Calculated properties

hexagonal Ti3Ir2In3 (10-10) (space group P-62m), 19.0 Å film by r²SCAN => vacuum work function 4.17 eV
orthorhombic Au6Ag5Cu (001) (space group Immm), 6.1 Å film by HSE12s => vacuum work function 4.48 eV
tetragonal WPt2Cu (110) (space group P4/mmm), 7.8 Å film by SOGGA => vacuum work function 5.03 eV
tetragonal Pd4Ag3Ga (100) (space group I4/mmm), 4.2 Å film by GGA-PBEsol => vacuum work function 4.84 eV
sodium titanium disulfide, (11-20) thin film, about 10 Å thick, with K for the outermost Na by LDA => vacuum work function 3.07 eV
monoclinic Hf3CoGa3 (100) (space group C2/m), 9.3 Å film by GGA-PBEsol => vacuum work function 3.94 eV
orthorhombic NbMoSi (001) (space group Pnma), 16.1 Å film by r2SCAN+rVV10 => vacuum work function 4.56 eV
triclinic Pd13Sn2 (010) (space group P-1), 11.9 Å film by HSE => vacuum work function 4.78 eV
CoPtCuAl5 (space group P4mm), (110) surface, 8.0 Å film by HSE12s (remark: doubtful) => vacuum work function 4.66 eV
triclinic SnHgS2 (110) (space group P-1), 9.2 Å film by HSEsol (remark: doubtful) => vacuum work function 4.89 eV
monoclinic Ca2RhGeSn (010) (space group C2/m), 8.8 Å film by r²SCAN => vacuum work function 3.36 eV
Nb4AuAlC2 (space group P-6m2), (11-20) surface, 4.7 Å film by r²SCAN => vacuum work function 3.78 eV
monoclinic Ta2RuPt (001) (space group C2/m), 9.7 Å film by HSE => vacuum work function 4.32 eV
Ba3Ga2, (110) thin film, about 12 Å thick, with Ca for the outermost Ba by r²SCAN => vacuum work function 2.47 eV
CdCoOS, (100) film, about 11 Å thick (on the ordered crystal's own axes), with Zn for the outermost Cd by BEEF-vdW (remark: doubtful: the cells may differ in a second way, such as a distortion that only some of them made, so their differences needn't come from the stated change) => vacuum work function 5.43 eV
tetragonal SrAuBi2 (100) (space group P4/nmm), 4.7 Å film by vdW-DF3-opt1 => vacuum work function 3.95 eV